Calculated properties

Task: estimate the r2SCAN+rVV10 result for the band of the bend of SiH bonded to Si (one mode per cell) at the reacting site after the step Si2H5* → SiH* + SiH4(g) (at two bonded surface atoms (Si-Si2H5 and Si-H)) on otherwise H-saturated Si(110) surface (1.3 nm² surface cell) (remark: the product may have lower forms).
Answer: contribution of the assigned motion to the band 73 %

Task: estimate the r2SCAN+rVV10 result for the band of the rock of CH3 bonded to Si (mixed with the antisymmetric Si-C stretch of CH3 bonded to Si; motion of the slab's own bonds; the 3rd highest in wavenumber of 3 such; 10 modes per cell) on a-SiO2 with OSi(CH3)3 and OH surface densities of 2.1 and 2.1 nm⁻² (1.5 nm² surface cell) (remark: one small patch, and a learned potential made the glass; less sure, as it couples to atoms that were held).
Answer: contribution of the assigned motion to the band 58 %